Simulation summary

NbCu2 (Immm)
functional: AM05
calculated band gap E<sub>g</sub>: 0.00 eV